First-principles data

Pd₂SnBi [Pmmn, orthorhombic], Hᵢ center
functional: r²SCAN
binding energy of an extra hydrogen atom to the host lattice: -0.67 eV
volume change on inserting one H atom: 3.8 Å3
Δμ_tot of the cell upon incorporation of a single H atom: 0.00 μB